Computed values

[MACE-MPA-0 (machine-learned potential)] rhombohedral YGaO₃ in R3c, no. 161: shear modulus (Hill average) = 61.40 GPa, Young's modulus (Hill average) = 157.7 GPa, elastic constant C11 = 278.5 GPa, elastic constant C12 = 140.1 GPa, elastic constant C13 = 67.87 GPa, elastic constant C33 = 121.3 GPa
[rVV10] C20H8Br2Mn2O8S2 in P-1: shear modulus (Hill average) = 5.67 GPa, Young's modulus (Hill average) = 14.95 GPa, Poisson's ratio (Hill average) = 0.320
[DFT-PBEsol] Rb2Cd2PBi in P4mm: shear modulus (Hill average) = 13.36 GPa, Young's modulus (Hill average) = 33.60 GPa, elastic constant C11 = 51.86 GPa, elastic constant C12 = 12.15 GPa, elastic constant C13 = 13.40 GPa, elastic constant C33 = 31.03 GPa
[PET-OMat-S (machine-learned potential)] orthorhombic Cu₃Se₂ in Cmcm, no. 63: shear modulus (Hill average) = 15.09 GPa, Young's modulus (Hill average) = 42.89 GPa, Poisson's ratio (Hill average) = 0.421, longitudinal speed of sound in a polycrystal = 3.920 km/s, transverse speed of sound in a polycrystal = 1.446 km/s, elastic Debye temperature = 193.8 K
[PET-OMAD-S (machine-learned potential)] Ag2ZnGeSe3Te in Ama2: shear modulus (Hill average) = 13.67 GPa, Young's modulus (Hill average) = 37.73 GPa, highest zone-centre vibration of the computed cell = 238.8 cm⁻¹, energy relative to the Cm order = 32.23 meV/atom, Poisson's ratio (Hill average) = 0.380, longitudinal speed of sound in a polycrystal = 3.487 km/s
[SevenNet-l3i5 (machine-learned potential)] rhombohedral HfV₄C₅ in R3̄m, no. 166: shear modulus (Hill average) = 152.3 GPa, Young's modulus (Hill average) = 389.1 GPa, elastic constant C11 = 490.8 GPa, elastic constant C12 = 198.2 GPa, elastic constant C13 = 205.8 GPa, elastic constant C33 = 424.0 GPa
[MACE-MPA-0 (machine-learned potential)] tetragonal CoAg₇ in I4/mmm, no. 139: shear modulus (Hill average) = 30.43 GPa, Young's modulus (Hill average) = 82.03 GPa, Poisson's ratio (Hill average) = 0.348, longitudinal speed of sound in a polycrystal = 3.654 km/s, transverse speed of sound in a polycrystal = 1.766 km/s, elastic Debye temperature = 228.4 K
[PET-OMat-S (machine-learned potential)] cubic BaCuTiH₆ in F4̄3m, no. 216: shear modulus (Hill average) = 13.71 GPa, Young's modulus (Hill average) = 37.56 GPa, elastic constant C11 = 52.37 GPa, elastic constant C12 = 46.11 GPa, elastic constant C44 = 32.23 GPa, Poisson's ratio (Hill average) = 0.370
[MACE-MPA-0 (machine-learned potential)] orthorhombic ordered Al₀.₅Ga₀.₅B₂ in Immm, no. 71: shear modulus (Hill average) = 46.78 GPa, Young's modulus (Hill average) = 131.8 GPa, Poisson's ratio (Hill average) = 0.409, longitudinal speed of sound in a polycrystal = 8.427 km/s, transverse speed of sound in a polycrystal = 3.304 km/s, elastic Debye temperature = 535.3 K
[SevenNet-0 (machine-learned potential)] hexagonal Sc₃Ti₃FeBiSb in P6̄2c, no. 190: shear modulus (Hill average) = 25.42 GPa, Young's modulus (Hill average) = 67.96 GPa, highest zone-centre vibration of the computed cell = 336.7 cm⁻¹, energy relative to the P-6 order = 2.746 meV/atom, Poisson's ratio (Hill average) = 0.337, longitudinal speed of sound in a polycrystal = 4.117 km/s
[rVV10] triclinic C₆H₅BrN₂ in P1̄, no. 2: shear modulus (Hill average) = 3.07 GPa, Young's modulus (Hill average) = 8.54 GPa, Poisson's ratio (Hill average) = 0.390
[DFT-PBEsol] tetragonal Hf₄FeIr₃ in I4/mmm, no. 139 (remark: doubtful: the result may have an error that comes from the set-up or the analysis): shear modulus (Hill average) = 25.08 GPa, Young's modulus (Hill average) = 71.98 GPa
[SevenNet-l3i5 (machine-learned potential)] tetragonal CrRh₆Ag in P4/mmm, no. 123: shear modulus (Hill average) = 71.07 GPa, Young's modulus (Hill average) = 195.4 GPa, elastic constant C11 = 319.2 GPa, elastic constant C12 = 237.7 GPa, elastic constant C13 = 227.9 GPa, elastic constant C33 = 311.7 GPa
[DFT-PBEsol] cubic Be₄FeGe in F4̄3m, no. 216: shear modulus (Hill average) = 90.34 GPa, Young's modulus (Hill average) = 226.9 GPa, elastic constant C11 = 345.4 GPa, elastic constant C12 = 59.28 GPa, elastic constant C44 = 65.83 GPa, Poisson's ratio (Hill average) = 0.256
[MACE-MPA-0 (machine-learned potential)] Zr5Au3 in P4/mmm: shear modulus (Hill average) = 35.41 GPa, Young's modulus (Hill average) = 96.93 GPa, elastic constant C11 = 185.8 GPa, elastic constant C12 = 98.61 GPa, elastic constant C13 = 117.7 GPa, elastic constant C33 = 117.7 GPa
[DFT-PBEsol] BaBi in P-6m2: shear modulus (Hill average) = 13.52 GPa, Young's modulus (Hill average) = 34.98 GPa, elastic constant C11 = 44.96 GPa, elastic constant C12 = 27.64 GPa, elastic constant C13 = 13.88 GPa, elastic constant C33 = 53.89 GPa